Computed values

We ran DFT (PBE) on CsW2N6 (Fd-3m) (at 7.5 GPa) and found that its lattice parameter a is 10.47 angstrom, its ρ is 6.774 g/cm3, its mean nearest-neighbor separation is 2.106 angstrom, its shortest bond length from W to its first coordination sphere is 1.958 angstrom, its longest W bond length in the first coordination shell is 1.958 angstrom and its relative change in volume ΔV/V_0 is -7.620 %.

We ran DFT (PBEsol) on orthorhombic perovskite SZO (Pnma, #62) and found that its lattice parameter a is 5.816 angstrom, its length of lattice vector b is 8.163 angstrom, its lattice constant c is 5.758 angstrom, its ρ is 5.512 g/cm3, its mean nearest-neighbor separation is 2.173 angstrom and its shortest bond length from Zr to its first coordination sphere is 2.093 angstrom. When it is measured, a = 4.1 Å (perovskite, on the paper's own axes) and the density is 5.48 g/cm³.

We ran DFT (PBE) on GeSi₂O₆ (C2, #5) (+1% equibiaxial strain in (001)) and found that its lattice parameter a is 8.895 angstrom, its length of lattice vector b is 5.055 angstrom, its lattice constant c is 5.552 angstrom, its ρ is 2.991 g/cm3, its mean nearest-neighbor separation is 1.645 angstrom and its shortest bond length from Ge to its first coordination sphere is 1.753 angstrom.

When Pd₂Ge (P6₃/mmc, #194) (at 4.5 GPa) is calculated with DFT (r2SCAN), the lattice parameter a is 4.255 angstrom, the lattice constant c is 5.580 angstrom, the ρ is 10.84 g/cm3, the mean nearest-neighbor separation is 2.568 angstrom and the average Pd-site bond length (first coordination sphere) is 2.775 angstrom. As measured, Pd2Ge (Fe2P type, P-62m) at ambient pressure has a density of 10.69 g/cm³ (X-ray density).

We ran DFT (PBEsol) on iron platinum (FePt) (Imm2, #44) and found that its lattice parameter a is 3.773 angstrom, its length of lattice vector b is 3.779 angstrom, its lattice constant c is 15.08 angstrom, its ρ is 15.51 g/cm3, its mean nearest-neighbor separation is 2.624 angstrom and its shortest bond length from Pt to its first coordination sphere is 2.600 angstrom. In experiments on FePt (tetraferroplatinum, tetragonal, P4/mmm), the density is 15.16 g/cm³.

When Ir₂CoAl₃ (C2/m, #12) (+1.2% uniaxial strain parallel to [010]) is calculated with DFT (PBEsol), the lattice parameter a is 12.46 angstrom, the length of lattice vector b is 4.208 angstrom, the lattice constant c is 7.201 angstrom, the ρ is 11.30 g/cm3, the mean nearest-neighbor separation is 2.505 angstrom and the shortest bond length from Al to its first coordination sphere is 2.474 angstrom.

We ran DFT (PBE) on SnSi₁₁ (Cm, #8) and found that its lattice parameter a is 17.16 angstrom, its length of lattice vector b is 3.929 angstrom, its lattice constant c is 7.868 angstrom, its ρ is 2.750 g/cm3, its mean nearest-neighbor separation is 2.380 angstrom and its angle between the a and c axes of the conventional cell is 103.3 deg.

When Ru₄Pt₂NiAl₇ (P4mm, #99) (+2.4% uniaxial strain parallel to [110]) is calculated with DFT (r2SCAN), the lattice parameter a is 3.050 angstrom, the lattice constant c is 20.32 angstrom, the ρ is 9.158 g/cm3, the mean nearest-neighbor separation is 2.539 angstrom, the shortest bond length from Ru to its first coordination sphere is 2.509 angstrom and the longest Ru bond length in the first coordination shell is 3.050 angstrom.

When Na₂VFeO₄ (C2, #5) is calculated with PBE+U, the lattice parameter a is 10.98 angstrom, the length of lattice vector b is 9.248 angstrom, the lattice constant c is 5.296 angstrom and the angle between the a and c axes of the conventional cell is 99.30 deg.

We ran DFT (LDA) on Lu₂GaScO₆ (P6̄m2, #187) and found that its lattice parameter a is 3.447 angstrom, its lattice constant c is 11.79 angstrom, its ρ is 7.672 g/cm3, its mean nearest-neighbor separation is 2.012 angstrom, its shortest bond length from Sc to its first coordination sphere is 1.990 angstrom and its longest Sc bond length in the first coordination shell is 2.050 angstrom.

When Sc₂Ga₂AlN₅ (R3m, #160) is calculated with DFT (LDA), the lattice parameter a is 3.021 angstrom, the lattice constant c is 36.76 angstrom, the ρ is 5.598 g/cm3 and the mean nearest-neighbor separation is 2.116 angstrom.

We ran PBE+U on Li2Fe4OF8 (Cc) and found that its lattice parameter a is 9.390 angstrom, its length of lattice vector b is 5.247 angstrom, its lattice constant c is 14.45 angstrom and its angle between the a and c axes of the conventional cell is 91.90 deg.